Rb₂CrCl₄ (100) (space group I4/mmm), 12.4 Å thin film; HSE06; magnetic moment per atom 0.6 Bohr magnetons per atom
GeS₂ (space group I4̄2d), Ge-site Be (Be_Ge), 1/10 substitution; HSE06; calculated widest band gap in the vicinity of the Fermi level 2.297 eV; calculated HOMO-LUMO energy gap ΔEHL 1.079 eV; total spin moment ms of the cell 2 μB; maximum spin magnetic moment on a single atom 0.299 μB; vs expt.: undoped GeS2 (amorphous): optical gap 3.07 eV (298 K, Tauc gap)
Ni₆CuAl₅ (space group Immm), Ni-site Fe (Fe_Ni) (next to 6 Al, 2 Cu and 6 Ni), 16.7% Fe-doped; vdW-DF-cx (remark: doubtful); total spin moment ms of the cell 0.004 μB; maximum spin magnetic moment on a single atom 0.003 μB
Sc₄As₃Se (space group Pm3̄m), Se-site P (P_Se), 1/4 substitution; r2SCAN; substitution energy E_sub 0.3 eV
Au3SbBi2 (space group Cmcm), (100) surface, 6.8 Å film; AM05; workfunction 4.0 eV
Ag₂CdSiSe₂Te₂ (space group C2), Cd-site Tl (Tl_Cd), 1/4 substitution; r2SCAN; unit cell dimension a 13.51 Å; b 6.181 Å; c-axis lattice parameter 6.134 Å; average nearest-neighbor distance at the 4-coordinate dopant site 2.967 Å; atomic volume change ΔΩ/Ω0 1.506 %
G-phase MnAl₁₂; r2SCAN+rVV10; average DOS within approximately ±0.4 eV of the Fermi level 0.273 states/eV per atom
InGa₂P₂Sb (space group Cm), neutral P monovacancy (V_P) (next to 3 Ga and 1 In), 36-atom supercell; HSE06; calculated widest band gap in the vicinity of the Fermi level 0.228 eV; calculated HOMO-LUMO energy gap ΔEHL 0.000 eV
Fe₅Rh₃ (space group Im3̄m); r2SCAN; bulk modulus B0 213 GPa
CaWO₄ (100) (space group I4₁/amd), 11.0 Å thin film; HISS (remark: doubtful: it includes the strain energy of another functional's geometry); E_surf 0.4 J/m2
ZrZnInAl (space group Pmmm); PBEsol; average DOS within approximately ±0.4 eV of the Fermi level 0.278 states/eV per atom
KAg₂AlF₆ (space group R3̄), K-site Ca (Ca_K), 1/4 substitution; r2SCAN (remark: doubtful); total spin moment ms of the cell 0.390 μB; maximum spin magnetic moment on a single atom 0.016 μB
Cd₂HgS₂Se (100) (space group Cmc2₁), 6.3 Å thin film; HISS; EA 3.8 eV
CuGa₂S₃Br (space group P1); PBEsol (remark: doubtful: it relaxed to a cell whose proportions differ from the given one's by over 8%); CBM effective mass 0.21 mₑ
YSc₄AlN₆ (space group Pmm2); r2SCAN; unit cell dimension a 3.178 Å; b 4.552 Å; c-axis lattice parameter 9.556 Å
Co6AlGe (space group P4/mmm), neutral Co vacancy (site 2 of 3), 32-atom cell, from the pure elements; PBEsol; defect formation enthalpy ΔHf 1.3 eV
tetragonal VIr, vanadium-site As (As_V), 1/16 substitution; SG4 (remark: doubtful: it includes the strain energy of another functional's geometry); substitution energy E_sub 0.8 eV
Ca₂Ag₃Au₅P₄ (space group Pm); r2SCAN; ρ_calc 9.454 g/cm3; mean NN distance 2.524 Å; unit cell dimension a 7.818 Å; b 4.119 Å; c-axis lattice parameter 8.250 Å; conventional unit cell angle β 90.15 degrees
InGaAl₃Sb₅ (space group Cm); LDA; calculated minimum direct energy gap 0.605 eV
V₅Au (space group P2/m); PBEsol (remark: doubtful: it relaxed to a cell whose proportions differ from the given one's by over 8%); average DOS within approximately ±0.4 eV of the Fermi level 1.023 states/eV per atom; Voigt–Reuss–Hill shear modulus 76.20 GPa; E_Hill 203.2 GPa; VRH Poisson's ratio 0.333; polycrystalline longitudinal elastic wave velocity vl 5.742 km s⁻¹; transverse wave speed cT in a polycrystalline solid 2.873 km s⁻¹
MgFeCr₄O₈ (space group Imm2), neutral Cr monovacancy (V_Cr) (site 2 of 2), 28-atom supercell; PBEsol; average outward displacement of the defect's nearest neighbors 0.181 Å; largest displacement of a host atom 0.234 Å
NpSb (001) (space group Fm3̄m), 12.2 Å thin film; PBEsol; average DOS within approximately ±0.2 eV of the Fermi level 3.921 states/eV per atom; electron spin polarization in an energy window around EF 96.43 %; maximum spin magnetic moment on a single atom 3.646 μB
H-phase Ti₂AlC; MS0; average DOS within approximately ±0.4 eV of the Fermi level 0.363 states/eV per atom
MnNi3Se6 (space group R-3); PBEsol; magnetic moment per atom 0.2 Bohr magnetons per atom